First-principles data

MS-B86bl run on Al1 Mg3 Zr4 (P4/mmm) finished: formation energy = -0.01 eV per atom
vdW-DF2 run on Br1 Co1 Te1 (P3m1) finished: electron effective mass = 1.64 electron masses